Calculated properties

When the neutral Xeᵢ defect in Au₂RhY [I4̄m2, no. 119] (32-atom supercell) is calculated with r²SCAN (remark: doubtful: a label or description may not fit the structure that was computed), the largest host-atom relaxation distance is 2.686 Å.
We ran r²SCAN on the neutral Oᵢ defect in AgF₆Fr₂K [Fm3̄m, no. 225] (30-atom supercell) and found that its largest host-atom relaxation distance is 0.849 Å.
We ran rVV10 on a neutral Cu interstitial in MnS2 [Pm] (24-atom cell) (remark: doubtful: the cells may differ in a second way, such as a distortion that only some of them made, so their differences needn't come from the stated change) and found that its largest host-atom relaxation distance is 0.466 Å.
When the neutral Hᵢ defect in Al₄Au₈Y [C2/m, no. 12] (26-atom supercell) is calculated with r²SCAN, the largest host-atom relaxation distance is 0.372 Å.